First-principles data

cobalt disilicide, (111) slab, about 9 Å thick, with V for the outermost Si
functional: DFT-PBEsol
avg. NN distance rNN: 2.296 angstrom
out-of-plane distance between the outermost atoms: 7.624 angstrom
minimum distance d_min from a substitution site to any atom in the rest of the slab: 2.304 angstrom